Calculated properties

crystal	space group	system	method	remark	result
Pd₂Au₆Al(110) surface	C2/m	5.8 Å film	HSE12s	doubtful: it includes the strain energy of another functional's geometry	surface energy 1.05 J/m2
CoPt4Zn	P4/mmm	-	TASK	-	magnetic moment 0.49 μB/atom
CaAu2	Imma	neutral N interstitial, 24-atom cell	DFT (PBEsol)	-	largest shift of a host atom 0.900 Å
Hf2TaNbGe2	Immm	-	v2-sregTM	-	density of states within about 0.2 eV of the Fermi level 0.456 states/eV per atom